Simulation summary

formula & symmetry & case & experimental value & method & remark & result \\
\hline
Li4SrSe2Br2 & P4/mmm & - & - & PBEsol & - & a 4.509 Å; lattice parameter c 11.16 Å \\
wurtzite MgTe & P63mc & neutral O interstitial, 36-atom cell & undoped MgTe (β, wurtzite, P63mc): band gap 3.49 eV (direct) & HSEsol & - & calculated largest spacing between adjacent energy levels near the Fermi level 2.600 eV; calculated energy gap between occupied and unoccupied states 2.600 eV \\
B27 titanium monosilicide (100) surface & - & film 16.3 angstroms in thickness & bulk TiSi (Pnma): band gap 0 eV (metallic, no gap) & RPBE & - & calculated bandgap 0.00 eV \\
ordered MoS0.5Se1.5 & P2/m & two-dimensional (2D) nanosheet, layer count 2 & - & HSE06@PBE & - & calculated bandgap 1.59 eV \\
CoNiCuAl & I-4m2 & neutral Co-on-Al antisite, 32-atom cell, from the pure elements & - & r²SCAN & doubtful: it includes the strain energy of another functional's geometry & formation energy E_f 0.81 eV \\
CsBiF6 (cesium hexafluorobismuthate) & R-3 & (11-20) facet, film 8.2 angstroms in thickness & - & r²SCAN+rVV10 & - & calculated minimum vertical band gap 3.514 eV \\
rocksalt scandium monocarbide & Fm-3m & - & - & WC & - & density of states within about 0.4 eV of the Fermi energy 0.705 states/eV per atom \\
InGaAl2Sb4 & Pm & - & - & PBEsol & - & bulk modulus 50 GPa \\
GeTiO4 & Cmmm & Nb substituting for Ti, 1 in 4 & - & PBE & - & a 6.529 Å; b 6.532 Å; lattice parameter c 2.939 Å; mean dopant–neighbour distance over the 6 closest atoms 1.998 Å; relative change in volume per atom 1.883 % \\
Rh2O3(II)-type indium oxide (010) surface & - & film 5.6 angstroms in thickness & In2O3 (Ia-3): electron affinity 4.3 eV & PBE & - & CBM depth below vacuum 5.60 eV \\
Sc4AlN5 & Immm & (010) surface, 4.4 Å film & - & HSEsol & - & calculated minimum vertical band gap 1.839 eV \\
ordered Sn0.5Ge0.25Si0.25 (11-20) surface & R3m & 8.6 Å thick hydrogen-passivated film & - & r²SCAN+D3(BJ) & doubtful: it includes the strain energy of another functional's geometry & excess energy per unit surface area vs. the bulk and free H2 molecules 0.470 J/m² \\
LaBiOSe2 (100) surface & P4/nmm & film 8.2 angstroms in thickness & - & HSE06@PBE & - & CBM depth below vacuum 4.04 eV \\
TaC (tantalum carbide) & Immm & - & - & rSCAN & - & density of states within about 0.4 eV of the Fermi energy 0.304 states/eV per atom \\
Mg2CdPCl3 & P4/mmm & - & - & PBE & - & cell volume per atom 21.9 Å³ per atom \\
CoAl5 & P2/m & neutral aluminum vacancy (next to 8 Al and 4 Co), 36-atom host supercell & - & LDA & - & density of states within about 0.4 eV of the Fermi energy 0.440 states/eV per atom \\
SrS (strontium sulfide) & - & (001)-cut slab, ~12 Å thick & - & revPBE & - & CBM depth below vacuum 1.77 eV \\
CdCl2 & R-3m & sheet, 2 layers & - & rev-vdW-DF2 & - & CBM effective mass 0.40 m_e \\
Ni2SbTe2 (11-20) surface & P6_3/mmc & film 7.8 angstroms in thickness & - & PBEsol & - & WF 4.73 eV \\
marcasite-type iron diselenide & - & iodine-for-selenium substitution, on 1 of 16 sublattice sites & - & LDA & doubtful: it includes the strain energy of another functional's geometry & ΔE_sub 1.40 eV \\
LiAgBiNbO6 & R3 & - & - & PBEsol & - & calculated bandgap 0.28 eV \\
Cd6Se3Te2S & Cm & - & - & PET-OMAD-S (machine-learned potential) & - & bulk modulus 48 GPa \\
zinc-blende GaSb & F-43m & (110) surface, 17.1 Å film & - & PBEsol & doubtful: it includes the strain energy of another functional's geometry & γ_surf 0.57 J/m² \\
CuPt-ordered GaAlAs2 & R3m & (11-20) surface, 16.0 Å film & - & PBEsol & - & ionization potential (IP) 5.14 eV \\